Computed values

Ta3V2C5 (space group C2/m), (100) surface, 13.3 Å film by PBEsol → surface energy 3.56 J/m2
Zr3NbN3 (space group Cmcm), (010) surface, 9.0 Å film by PBEsol → surface energy 1.73 J/m2
Pt3Cu4 (11-20) (space group R3m), thickness t = 4.0 Å by r²SCAN → surface energy 2.06 J/m2
Ni3AgSn3 (010) (space group Cm), thickness t = 10.2 Å by HISS (remark: doubtful: it includes the strain energy of another functional's geometry) → surface energy 1.14 J/m2
Pb3SnSe4 (010) (space group C2/m), thickness t = 10.7 Å by r2SCAN+rVV10 → surface energy 0.59 J/m2
LaRhNiSnAs (100) (space group P4/nmm), thickness t = 8.6 Å by LDA (remark: doubtful: it includes the strain energy of another functional's geometry) → surface energy 1.20 J/m2
CoNiCu (space group P4/nmm), (100) surface, 4.9 Å film by r²SCAN (remark: doubtful: it includes the strain energy of another functional's geometry) → surface energy 2.30 J/m2
V8Cr (101) (space group I4/mmm), thickness t = 11.1 Å by r²SCAN → surface energy 2.87 J/m2